| Crystal | Symmetry | Case | Method | Result |
|---|---|---|---|---|
| TiSi3C4 | Amm2 | - | MACE-MPA-0 (machine-learned potential) | cell volume per atom 11 Å^3/atom |
| Zr2CrAg | P4/mmm | -2% biaxial strain in the (001) plane | rSCAN | average DOS within approximately ±0.2 eV of the Fermi level 0.944 states/eV per atom; mean Fermi speed 3.185 10⁵ m/s |